DFT results

Task: estimate the PBEsol result for Sr2Pt4Ga3Bi (space group C222).
Answer: density of states within about 0.4 eV of the Fermi level 0.452 states/eV per atom

Task: estimate the LDA result for AlTaS4 (space group P2/m).
Answer: density of states within about 0.4 eV of the Fermi level 0.172 states/eV per atom

Task: estimate the BEEF-vdW result for neutral Zn on the S site (next to 3 Al and 1 Zn) in ZnAl5S8 (space group I-4m2) (28-atom simulation cell).
Answer: density of states within about 0.4 eV of the Fermi level 0.187 states/eV per atom

Task: estimate the r2SCAN result for Sr2Mg2SiGe (space group P4mm).
Answer: density of states within about 0.4 eV of the Fermi level 0.081 states/eV per atom

Q: What does r2SCAN give for Ti8Al2C3NO2 (space group Cm)?
A: The density of states within about 0.4 eV of the Fermi level is 0.297 states/eV per atom and the energy of mixing from Ti4AlC2O and Ti4AlN2O in the P-6m2 structure is -15.55 meV/atom.

Q: What does MS-B86bl give for Cd at the Al position (10-fold site) in PdAl2 (space group Pnma) (substituted fraction x = 1/16)?
A: The density of states within about 0.4 eV of the Fermi level is 0.175 states/eV per atom.

Task: estimate the r2SCAN result for ordered Hf0.5Ti0.5Al2 (space group F-43m).
Answer: density of states within about 0.4 eV of the Fermi level 0.372 states/eV per atom

Task: estimate the r2SCAN result for Al at the Pd position (4-fold site) in hexagonal Pd2Ge (Al doping level: 5.56%).
Answer: density of states within about 0.4 eV of the Fermi level 0.209 states/eV per atom

Q: What does PBEsol give for Po (space group Pm-3m)?
A: The density of states within about 0.4 eV of the Fermi level is 0.581 states/eV per atom, the shear modulus (Hill average) is 10.78 GPa, the Young's modulus (Hill average) is 30.28 GPa, the elastic constant C11 is 108.7 GPa, the elastic constant C12 is 24.55 GPa and the elastic constant C44 is 2.14 GPa.

Q: What does optB88-vdW give for Ti4AlCN2 (space group P63/mmc)?
A: The density of states within about 0.4 eV of the Fermi level is 0.427 states/eV per atom.

Task: estimate the HSE06 result for CrPd5P (space group P4/mmm) (remark: doubtful: the cells may be in different spin or electronic states, so their differences needn't come from the stated change).
Answer: density of states within about 0.4 eV of the Fermi level 0.312 states/eV per atom, spin polarisation near the Fermi level 44.07 % and largest spin moment on one atom 3.813 μB

Q: What does LDA give for Pd substituting for Cu in NbCuAl2 (space group P4/mmm) (1 in 8)?
A: The density of states within about 0.4 eV of the Fermi level is 0.322 states/eV per atom.